Formula & System & Method & Remark & Arrhenius activation energy of molecular desorption at 250 °C [eV] & Base-10 logarithm of the rate constant for desorption of the intact molecule in s⁻¹ at 150 °C & Base-10 logarithm of the rate constant for desorption of the intact molecule in s⁻¹ at 250 °C & Base-10 logarithm of the rate constant for desorption of the intact molecule in s⁻¹ at 350 °C & Base-10 logarithm of the rate constant for desorption of the intact molecule in s⁻¹ at 450 °C \\
\hline
amorphous SiO2 surface with an OH density of 4.1 nm⁻² & imidazole adsorbed, 1.45 nm² periodic slab model & transition-state theory on HSE06-D3(BJ)//r2SCAN+rVV10 & not checked against measurements; one patch of a glass that a learned potential made; the slab has a lower form & 1.28 & 1.7 & 4.7 & 6.6 & 8.0 \\